DFT results

* Ca3In2O5Se in No. 123: PBEsol (remark: doubtful: the cell is unstable against strain in DFT) elastic constant C11 134.5 GPa, elastic constant C12 148.5 GPa, elastic constant C13 55.78 GPa, elastic constant C33 108.2 GPa, elastic constant C44 -1.03 GPa
* TiS in I41md: GFN1-xTB (tight binding) elastic constant C11 102.2 GPa, elastic constant C12 126.5 GPa, elastic constant C13 61.75 GPa, elastic constant C33 142.4 GPa, elastic constant C44 44.10 GPa
* Al4Co5 in I4/mmm: MACE-MPA-0 (machine-learned potential) (remark: doubtful: the cell is unstable against strain in DFT) elastic constant C11 103.0 GPa, elastic constant C12 240.7 GPa, elastic constant C13 145.4 GPa, elastic constant C33 211.0 GPa, elastic constant C44 131.5 GPa
* TiCu3 in No. 221, using the TiPd3 cell parameters: HISS (remark: doubtful) elastic constant C11 19.22 GPa, elastic constant C12 101.9 GPa, elastic constant C44 -60.95 GPa
* NbFe3 in No. 221: MACE-MPA-0 (machine-learned potential) elastic constant C11 109.0 GPa, elastic constant C12 151.2 GPa, elastic constant C44 78.12 GPa
* AgCl3 in No. 166: optB88-vdW elastic constant C11 28.14 GPa, elastic constant C12 22.49 GPa, elastic constant C13 38.10 GPa, elastic constant C33 108.8 GPa, elastic constant C44 -5.05 GPa
* potassium hexafluoroantimonate (KSbF6) in No. 148, using the KUF6 cell parameters: SevenNet-l3i5 (machine-learned potential) elastic constant C11 12.77 GPa, elastic constant C12 11.80 GPa, elastic constant C13 5.99 GPa, elastic constant C33 10.17 GPa, elastic constant C44 4.45 GPa
* LaCuF4 in No. 123: PBEsol+U+D3(BJ) elastic constant C11 159.3 GPa, elastic constant C12 70.40 GPa, elastic constant C13 51.89 GPa, elastic constant C33 139.1 GPa, elastic constant C44 -0.49 GPa
* Ta8In in No. 139: PBEsol (remark: doubtful: the cell is unstable against strain in DFT) elastic constant C11 205.4 GPa, elastic constant C12 211.9 GPa, elastic constant C13 153.8 GPa, elastic constant C33 269.7 GPa, elastic constant C44 92.91 GPa
* NaScSe2 in No. 156: PBEsol (remark: doubtful: the cell is unstable against strain in DFT) elastic constant C11 77.74 GPa, elastic constant C12 26.04 GPa, elastic constant C13 24.12 GPa, elastic constant C33 86.51 GPa, elastic constant C44 -12.72 GPa
* ScTaN2O in P4mm, at 10 GPa: r²SCAN elastic constant C11 311.2 GPa, elastic constant C12 114.3 GPa, elastic constant C13 134.4 GPa, elastic constant C33 138.6 GPa, elastic constant C44 -44.61 GPa
* NiAgPd2Au2 in P3m1: MACE-MPA-0 (machine-learned potential) elastic constant C11 210.7 GPa, elastic constant C12 110.4 GPa, elastic constant C13 76.43 GPa, elastic constant C33 239.8 GPa, elastic constant C44 22.34 GPa